DFT results

WC (P-6m2), Hf-for-W substitution / PBEsol on r2SCAN geometries (remark: not checked against measurements; may not be converged with the cell's size) / solution energy (against bulk Hf and bulk W): 0.80 eV
TaN (P-62m), Ir-for-Ta substitution, lowest-energy inequivalent site / PBEsol on r2SCAN geometries (remark: not checked against measurements; may not be converged with the cell's size) / solution energy (against bulk Ir and bulk Ta): 3.91 eV
CH3CH(CH3)NCH2(ads) → CH3CH(CH3)NCH(ads) + H(ads) on Al-terminated NiAl(100) / harmonic transition-state theory on r2SCAN+rVV10//rev-vdW-DF2 (remark: the same calculation in rev-vdW-DF2 missed its lab check on barriers) / log10 of the forward rate constant in s⁻¹ (200 °C): 7.3 / log10 of the forward rate constant in s⁻¹ (300 °C): 8.4 / log10 of the forward rate constant in s⁻¹ (400 °C): 9.1 / log10 of the backward rate constant in s⁻¹ (300 °C, per site at unit coverages): 4.4 / log10 of the reaction probability per collision from the gas (300 °C): 0.0
pristine Mo(110) slab, band of the bend of NH bonded to C and two Mo (mixed with the bend of CH bonded to two C and two Mo; the highest in wavenumber of 3 such; one mode per cell) at the reacting site after the step aniline → NHPh* + H* (aniline dissociates at a bond to H), cell area 1.1 nm² / r2SCAN+rVV10 (remark: not checked against measurements; the product may have lower forms) / infrared intensity (per cell, field normal to the surface): 1.7 km/mol
non-crystalline Ga-Zn oxide of metal composition Ga:Zn = 5:1, O atom (bonded to 3 Ga; to 4 Ga without the defect; 3.52 Å from the defect) at an O vacancy holding two H (charge +2; as one H on metal and a hydroxyl; the missing O was bonded to 3 Ga; nearest metals Ga at 1.6 Å, Ga at 2.6 Å, Ga at 3.0 Å, Ga at 3.3 Å and Ga at 3.3 Å) / DFT-r2SCAN (remark: not checked against measurements; a learned potential made the glass; without the cell's charged background, about 0.2 eV higher per unit of positive charge; with the core hole its sign may differ) / initial-state O 1s binding-energy shift (relative to its element's mean in the defect-free film): 0.23 eV / initial-state O 1s binding-energy shift (relative to the same atom without the defect): -0.06 eV
monoclinic ZrO2, Si-for-Zr substitution neighboring a native O interstitial, charge -2, at a 3-fold site of O, C1 symmetry, atom: the defect's Si, with 4 O as neighbours / DFT-r2SCAN / single-atom (Einstein) wavenumber (stiffest axis, with all other atoms held): 649 cm-1 / single-atom (Einstein) wavenumber (middle axis, with all other atoms held): 631 cm-1 / single-atom (Einstein) wavenumber (softest axis, with all other atoms held): 539 cm-1
β-Ga2O3 (C2/m), N on O's site next to Zn on Ga's site, charge +3, spin 1/2, on the Ga site with 4 O at a mean 1.84 Å and the O site with 3 Ga at a mean 1.91 Å, about Cs symmetry, nucleus: Ga with 4 O at 1.78 to 1.97 Å, 2.64 Å from the atom with the most spin, mean of 2 alike / r2SCAN on HSE06 geometries (remark: the isotropic part lacks core polarization; in a test radical the isotropic part was over 25% off the all-electron value) / isotropic ⁶⁹Ga hyperfine coupling a: 97.1 MHz / axial ⁶⁹Ga hyperfine coupling b (A∥ = a + 2b): 6.31 MHz
the aqueous cleavage of the Mo-O bond of MoO2(OH)-OMoO2OH (a cluster model of MoO3) by HF, 2 further explicit waters, etchant at 1 mol/L, a path on which the metal first binds the new group / PBE0-D3(BJ)/SMD//B3LYP-D4 (remark: this method missed its lab check; the metal has fewer neighbors than in many solids, so may react far more easily than its film; the metal may hold too few waters; ωB97M-V's barriers on metals are below measured ones; forms with a further bridge, which can be much lower, were left out) / Gibbs energy barrier at 25 °C (largest rise from the reactants or any minimum reached first): 45.9 kJ/mol / log10 of the Eyring rate per bond in s⁻¹ (25 °C, 1 mol/L of etchant): 4.7
interstitial oxygen near the interface between amorphous HfO2 and the underlying amorphous In3GaZn2O8, 5.1 Å from interface 1 on the a-HfO2 side, q = 0: 2 Hf + 1 O neighbours, q = -2: 3 Hf neighbours, EF = E_VBM(a-In3GaZn2O8), O2 molecule as reference / DFT-HSE06 (remark: one site in one model; includes a wider rearrangement of the stack; not checked against measurements) / formation energy (charge -1): 2.10 eV
NiCl adsorbed on Si-terminated NiSi2(111) precovered with 8.7 Cl per nm², surface cell area 1.15 nm² / rev-vdW-DF2 (remark: the surface itself rearranges; the layer rearranges into a higher form than its reference, and a lower one may exist) / net Bader charge on the adsorbate: -0.88 e / work function change on adsorption: -0.06 eV / highest harmonic wavenumber of the adsorbate: 287 cm-1
tetragonal GeO2, Hg-for-Ge substitution, overall spin moment 1 μB when the defect charge is +1, 2 μB when it is 0 / DD-r2SCAN / transition level above valence band (+1/0): 0.92 eV / transition level below conduction band (+1/0): 4.08 eV
α-AlF3(01-12) at its fivefold-coordinated site, ligand transfer F* + SiCl4 → Cl* + SiFCl3, which hands Cl to a top Al atom (originally bonded to 5 F; already with 1 Cl in place of as many F), 1.92 nm² surface cell / HSE06-D3(BJ)//r2SCAN+rVV10 (remark: not checked against measurements; other bonds change too) / reaction energy (from the separated reactants to the adsorbed products, before desorption): -0.12 eV
pristine nickel (111) substrate, surface Ni atom (bonded to 9 Ni, and to C of the adsorbate; 0.1 Å above the adsorbate-free surface's top heavy atom) beside the adsorbed product of the step ZnEt2 → ZnEt* + Et*, θ = 1.20 nm⁻² / r2SCAN ΔSCF on r2SCAN+rVV10 geometries (remark: its lab check passed, but had no case like this; its calibration, in a metal, may not carry over; the product may have lower forms; about the mean of a spin-split line) / core-level Ni 2p3/2 binding energy (from the Fermi level, calibrated to one measured line): 852.11 eV
perovskite SrZrO3 with 1 Ga substituting for Zr and 1 H interstitial per 8 formula units, most favorable arrangement found, cell and ions relaxed, space group P1, referred to pseudo-cubic axes a ≤ b ≤ c / PBEsol on r2SCAN+rVV10 geometries (remark: not checked against measurements) / mean Born effective charge of Sr along a: 2.52 e / mean Born effective charge of Sr along b: 2.50 e / mean Born effective charge of Sr along c: 2.48 e / mean Born effective charge of Zr along a: 5.84 e / mean Born effective charge of Zr along b: 5.85 e / mean Born effective charge of Zr along c: 5.75 e
an adlayer of PtCp on Pt(111), 1.69 nm² cell / r2SCAN+rVV10//rev-vdW-DF2 (remark: not checked against measurements) / mean formation energy per adsorbate (5.3 per nm², against Pt(s), CH4(g) and H2(g)): 6.51 eV
α-cristobalite SiO2(101) with 4.9 single silanols per nm², reaction O-Co(acac)2* + H2O → O-Co(OH)(acac)* + Hacac (co-reactant's ligand exchange; following O-H* + Co(acac)3 → O-Co(acac)2* + Hacac; the grafted Co is bonded to one O and one OH of the surface), 1.63 nm² cell / RPBE//r2SCAN+rVV10 (remark: not checked against measurements; a structure isn't fully relaxed; its electronic state is in doubt) / reaction energy (from the separated reactants to the separated products): 0.93 eV / desorption energy of the gaseous product: 0.32 eV